Calculated properties

CaMnTi(PO4)3 (Cc) by r2SCAN+U and HSE06 => wavenumber of the most intense infrared band 921 cm-1, integrated IR intensity (strongest peak) 2142 km/mol, infrared intensity sum 21945 km/mol, ωLO,max 1260 cm-1
Sr2(NO3)(OH)3 (P-62m) by r2SCAN => wavenumber of the most intense infrared band 1415 cm-1, integrated IR intensity (strongest peak) 2025 km/mol, infrared intensity sum 4335 km/mol, ωLO,max 3798 cm-1